Al2Mn [#191] by hybrid DFT (HSE06) (remark: not the ground state) => mean density of states in a window of roughly ±0.2 eV centred on EF 0.422 states/eV per atom, spin polarization ratio near the Fermi energy 0.51 %, maximum local spin moment 4.146 μB
Co2LaSi2Zr [#164], -2% biaxial strain in the (0001) plane by DFT (LDA) => mean density of states in a window of roughly ±0.2 eV centred on EF 0.876 states/eV per atom
RuNi2Cu [P-6m2], -2.25% uniaxial strain along [1-100], other dimensions held by HISS => mean density of states in a window of roughly ±0.2 eV centred on EF 0.566 states/eV per atom, average Fermi velocity 5.498 10⁵ m/s
Al2Co3Tl [#123], on the lattice of Co3GeAl2 by DFT (r2SCAN) => mean density of states in a window of roughly ±0.2 eV centred on EF 0.551 states/eV per atom
AlAuN2Zr4 [#187] by r²SCAN+SOC => mean density of states in a window of roughly ±0.2 eV centred on EF 0.398 states/eV per atom
Al6TaV [#123] by DFT-PBEsol (remark: doubtful: the average over energy may be far from the value at the Fermi level itself, and can even change the other way) => mean density of states in a window of roughly ±0.2 eV centred on EF 0.189 states/eV per atom
Pd2V [#71] by DFT (r2SCAN) => mean density of states in a window of roughly ±0.2 eV centred on EF 0.811 states/eV per atom, average Fermi velocity 4.124 10⁵ m/s
Au2C [#194] by DFT (r2SCAN) => mean density of states in a window of roughly ±0.2 eV centred on EF 0.379 states/eV per atom
Cu3Sc [#194] by r²SCAN+rVV10 => mean density of states in a window of roughly ±0.2 eV centred on EF 0.518 states/eV per atom
AsBInP [#156] by DFT-PBEsol => mean density of states in a window of roughly ±0.2 eV centred on EF 0.085 states/eV per atom, shear modulus (VRH average) 45.99 GPa, E_VRH 116.4 GPa, elastic constant C11 131.7 GPa, elastic constant C12 47.58 GPa, elastic constant C13 43.35 GPa
Ga3SbNAs3 [Amm2], on the lattice of Ga3AlNAs3 by BEEF-vdW => mean density of states in a window of roughly ±0.2 eV centred on EF 0.313 states/eV per atom
HfPt2Te6 [#148] by optB86b-vdW => mean density of states in a window of roughly ±0.2 eV centred on EF 0.369 states/eV per atom
Cu3Ru [#47], on the lattice of RuIr3 by rSCAN => mean density of states in a window of roughly ±0.2 eV centred on EF 0.902 states/eV per atom, average Fermi velocity 3.244 10⁵ m/s
VWIrAu [Pmmm] by hybrid DFT (HSE06) => mean density of states in a window of roughly ±0.2 eV centred on EF 0.394 states/eV per atom, average Fermi velocity 5.749 10⁵ m/s, shear modulus (VRH average) 153.8 GPa, E_VRH 392.2 GPa, ν_VRH 0.275, polycrystalline longitudinal sound velocity 5.299 km/s
AgCuIn [#107] by TM => mean density of states in a window of roughly ±0.2 eV centred on EF 0.240 states/eV per atom, average Fermi velocity 12.12 10⁵ m/s
B2 CuPd [#221] by PBEsol+SOC => mean density of states in a window of roughly ±0.2 eV centred on EF 0.975 states/eV per atom, average Fermi velocity 3.033 10⁵ m/s
C2NiSc [#38] by revTPSS => mean density of states in a window of roughly ±0.2 eV centred on EF 0.348 states/eV per atom, average Fermi velocity 3.113 10⁵ m/s
AgMg5 [#155] by DFT (LDA) => mean density of states in a window of roughly ±0.2 eV centred on EF 0.285 states/eV per atom
ZrVAg [P4/nmm] by SCAN => mean density of states in a window of roughly ±0.2 eV centred on EF 0.809 states/eV per atom
MoO6Ra2Y [#225], +1.5% biaxial strain in the (001) plane by DFT-PBEsol => mean density of states in a window of roughly ±0.2 eV centred on EF 0.363 states/eV per atom, strain energy Es 6.450 meV atom⁻¹, ⟨σ∥⟩ (tension positive) 4.431 GPa
Au2LaSi2 [#139] by DFT (r2SCAN) => mean density of states in a window of roughly ±0.2 eV centred on EF 0.260 states/eV per atom
CoRu7 [#225] by TM => mean density of states in a window of roughly ±0.2 eV centred on EF 0.996 states/eV per atom
AlCTa2 MAX phase by r²SCAN+SOC => mean density of states in a window of roughly ±0.2 eV centred on EF 0.334 states/eV per atom
Y4PAsBi2 [P2/m], on the lattice of Sc4PAsBi2 by hybrid DFT (HSE06) => mean density of states in a window of roughly ±0.2 eV centred on EF 0.129 states/eV per atom